Simulation summary

orthorhombic MnCo5Al6 (space group Cmmm, orthorhombic) by DFT (r2SCAN) -> electronic DOS in a window of about ±0.4 eV centered on the Fermi energy 0.418 states/eV per atom, spin polarization P close to the Fermi level 32.87 %, highest spin magnetic moment among all atomic sites 3.254 μB
orthorhombic Mn2B2Sn (space group Cmmm, orthorhombic) by DFT (r2SCAN) -> electronic DOS in a window of about ±0.2 eV centered on the Fermi energy 0.728 states/eV per atom, spin polarization P close to the Fermi level -43.18 %, highest spin magnetic moment among all atomic sites 2.199 μB
PtN2 (space group Pa-3), -0.8% biaxial strain in the (001) plane by hybrid DFT (HSE06) (remark: doubtful) -> conduction-band effective mass 0.58 m_0
tetragonal KScTe4 (space group P4/nbm, tetragonal) by PBEsol+SOC -> calculated Eg 0.00 eV